First-principles data

At the HSE06 hybrid DFT level, Al<sub>3</sub>Cu<sub>4</sub> (R3) shows an elastic stiffness constant C<sub>33</sub> of 233.9 GPa, an elastic stiffness constant C<sub>44</sub> of 46.62 GPa, a highest phonon frequency at q = 0 for the cell used in the calculation of 349.0 cm^-1, a Poisson's ratio (Hill) of 0.302, a longitudinal wave speed c<sub>L</sub> in a polycrystal of 5.549 km/s and an isotropic aggregate V<sub>S</sub> of 2.955 km/s.

According to DFT (PBEsol), Rb2TeAt6 (I4/m) has an elastic stiffness constant C<sub>33</sub> of 22.58 GPa, an elastic stiffness constant C<sub>44</sub> of 3.00 GPa, a Poisson's ratio (Hill) of 0.363, a longitudinal wave speed c<sub>L</sub> in a polycrystal of 1.736 km/s, an isotropic aggregate V<sub>S</sub> of 0.805 km/s and a θ<sub>D</sub> from elastic constants of 76.23 K.